Calculated properties

trigonal Pd₃P₂S₈(0001) with an α-Mg₃Sb₂(0001) overlayer / r2SCAN+rVV10 with HSE06 band edges / valence offset (film less substrate) 2.33 eV / conduction offset (film less substrate) 0.325 eV
Pm-3m SrTiO3(100) on P4/nmm NaMgAs(001) / r2SCAN+rVV10 with HSE06 band edges / valence offset (film less substrate) -3.20 eV / conduction offset (film less substrate) -1.62 eV
SnSe(100) [Pnma] with a cubic GaAs(111)B overlayer / r2SCAN+rVV10 with HSE06 band edges / valence offset (film less substrate) 0.426 eV / conduction offset (film less substrate) 0.749 eV
monoclinic Nb₂O₅(001) with a cubic ScF₃(110) overlayer / r2SCAN+rVV10 with HSE06 band edges / valence offset (film less substrate) -2.12 eV / conduction offset (film less substrate) 2.56 eV
cubic BaSnO₃(110) with an orthorhombic LaInO₃(100) overlayer / r2SCAN+rVV10 with HSE06 band edges / valence offset (film less substrate) 0.429 eV / conduction offset (film less substrate) 2.19 eV [measured: the interface of BaSnO3 with LaInO3 (perovskite): conduction band offset = 1.6 eV (in size, approximate)]
tetragonal Si₃Ge(112) [diamond structure (110)] with a tetragonal InGaP₂(112) [zincblende (110)] overlayer / r2SCAN+rVV10 with HSE06 band edges / valence offset (film less substrate) -0.465 eV / conduction offset (film less substrate) 0.490 eV
cubic Xe(100) with a β-SiB₃(100) overlayer, lattice match 2 / r2SCAN+rVV10 with HSE06 band edges / valence offset (film less substrate) 2.72 eV / conduction offset (film less substrate) -2.06 eV
tetragonal BaZrN₂(001) with an orthorhombic Sb₂Se₃(101) overlayer / r2SCAN+rVV10 with HSE06 band edges / valence offset (film less substrate) -0.765 eV / conduction offset (film less substrate) -1.41 eV
tetragonal SmSF(001) with an orthorhombic CaMnO₃(010) overlayer / r2SCAN+rVV10 with HSE06 band edges (remark: 4f levels left out) / valence offset (film less substrate) -1.99 eV / conduction offset (film less substrate) -2.11 eV
cubic Si(110) with an orthorhombic Ca₃GeO(121) overlayer, lattice match 2 / r2SCAN+rVV10 with HSE06 band edges / valence offset (film less substrate) 0.781 eV / conduction offset (film less substrate) 0.275 eV
Pmn21 AgCu2PS4(010) on Pnma Ca2Si(001) / r2SCAN+rVV10 with HSE06 band edges / valence offset (film less substrate) -1.07 eV / conduction offset (film less substrate) 0.743 eV
P42/mnm MgSb2O6(101) on P3221 SiO2(10-10) / r2SCAN+rVV10 with HSE06 band edges / valence offset (film less substrate) 0.576 eV / conduction offset (film less substrate) -4.02 eV